transition-state theory on r2SCAN+rVV10 predicts that the reaction benzotriazole → C6H4N3* + H* (by C-H scission) on pristine Cu(111) (lateral cell area 0.88 nm², under 10 Pa of gas) (remark: this method missed its lab check on sticking probabilities; with estimated vibrations) has a log10 of the prefactor of the reaction from the adsorbed state in s⁻¹ at 250 °C of 13.1 and a log10 k_fwd (k_fwd in s⁻¹, adsorbed reactant) at 250 °C of 3.9.
r²SCAN predicts that polar orthorhombic (Pca21) HfO2 with Nd on 6.25% of the cation sites and compensating vacancies on 1.56% of the O sites ((111) film at -2% biaxial strain, one quasi-random Hf30Nd2O63 cell) (remark: not checked against measurements) has a lattice parameter a of 5.227 Å, a cell length b of 5.030 Å and a lattice constant c of 5.088 Å.
LDA predicts that wurtzite AlN with 8.33% Li and 16.7% Ti on the cation sublattice (stress-free, Al36Ti8Li4N48 SQS supercell, one configuration) (remark: the same calculation in r2SCAN+rVV10 missed its lab check) has a kt² of 16.7 %.
PBE0-D3(BJ)//ωB97X-D3(BJ) predicts that gaseous ZrCl3(NCO) (name: trichloro(isocyanato)zirconium) (remark: not checked against measurements) has a vertical ionization energy of 11.12 eV, an adiabatic ionization potential of 10.86 eV, an electron affinity at the fixed neutral geometry of 1.10 eV, an AEA of 1.61 eV and an anion VDE of 2.32 eV.
transition-state theory on RPBE//r2SCAN+rVV10 predicts that the reaction Sn (second layer) + Si (top layer) → Sn (top layer) + Si (second layer) (direct exchange between the top two layers; the two bonded atoms swap places directly, with no adatom or vacancy to help) on clean strained-Si (001) surface (2×1, +3.0% in-plane strain) (slab model with a 2.51 nm² lateral cell) (remark: not checked against measurements) has a log10 of the rate constant in s⁻¹ at 400 °C of 4.7, a log10 of the rate constant in s⁻¹ at 600 °C of 6.7, a log10 of the rate constant in s⁻¹ at 800 °C of 7.9 and a log10 of the rate constant in s⁻¹ at 1000 °C of 8.7.
LAK on r2SCAN geometries predicts that an O atom (bonded to 4 In; 3.67 Å from the defect) at interstitial H (charge +1; as a hydroxyl; nearest metals Zn at 2.7 Å, In at 2.7 Å, In at 2.9 Å, Zn at 3.0 Å and In at 3.2 Å) in non-crystalline In-Zn oxide of metal composition In:Zn = 2:1 (remark: such values missed their lab check; a learned potential made the glass) has a ¹⁷O quadrupolar coupling constant C_Q of -1.39 MHz.
r2SCAN + Boltzmann transport with a constant mean free path predicts that Ca2Pd2In (space group C2/c, monoclinic) (crystal structure from r²SCAN, cell edges b, c, a in order of increasing length) (remark: this method missed its lab check; the mean Hall coefficient's sign depends on the scattering that is assumed; the bands' parts of the mean Hall coefficient nearly cancel, so unequal scattering could change even its sign) has a directional mean of the ordinary Hall coefficient for ω_cτ ≪ 1 at 295 K (R_H < 0 for electrons) of 1.04 ×10⁻¹⁰ m³/C.
r²SCAN gives Re on Mo's site in Mo (space group Im-3m) (remark: the same calculation in PBEsol missed its lab check) a diagonal component of the isotropic elastic dipole tensor, P_11 = P_22 = P_33 (positive for lattice expansion) of -1.6 eV.